CeNiBeSi2 (I-4m2) / DFT (r2SCAN) / net moment 0.00 μB/atom
TlSrTiCl6 (Cc) / r2SCAN+U+rVV10 / net moment 0.11 μB/atom